We ran DFT-PBEsol on YZnGa in P6_3mc (remark: without LO-TO splitting) and found that its top zone-centre optical mode is 221 cm-1.